Computed values

At the perturbation theory (r²SCAN) level, Cd4TeS3 (space group Pmn21) shows an optical dielectric constant (AMSET input) of 6.0.
According to perturbation theory (r²SCAN), Hg2ZnS3 (space group Cmc2_1) has an optical dielectric constant (AMSET input) of 7.7.
At the perturbation theory (r²SCAN) level, Cd4SiSe6 (space group Cc) shows an optical dielectric constant (AMSET input) of 6.6.
At the perturbation theory (r²SCAN) level, KBaPSe4 (space group Pnma) shows an optical dielectric constant (AMSET input) of 4.5.
At the perturbation theory (r²SCAN) level, Bi2SnSe4 (space group R-3m) shows an optical dielectric constant (AMSET input) of 18.9.
At the perturbation theory (r²SCAN) level, ordered GaAs0.875P0.125 (space group F-43m) shows an optical dielectric constant (AMSET input) of 11.3.
At the perturbation theory (r²SCAN) level, AgMg2AlS4 (space group I-42m) shows an optical dielectric constant (AMSET input) of 4.4.
At the perturbation theory (r²SCAN) level, Ca2AsI (space group R-3m) shows an optical dielectric constant (AMSET input) of 5.6.
At the perturbation theory (r²SCAN) level, cinnabar-type mercury selenide shows an optical dielectric constant (AMSET input) of 10.1.
At the perturbation theory (r²SCAN) level, Mg2NbN3 (space group P21/c) (temperature: 600, bands: hse06, carriers: holes, doping: 19) shows an optical dielectric constant (AMSET input) of 7.5.
At the perturbation theory (r²SCAN) level, AgMgInSe3 (space group Cm) shows an optical dielectric constant (AMSET input) of 6.4.
At the perturbation theory (r²SCAN) level, CsLiZnS2 (space group I-4m2) shows an optical dielectric constant (AMSET input) of 4.2.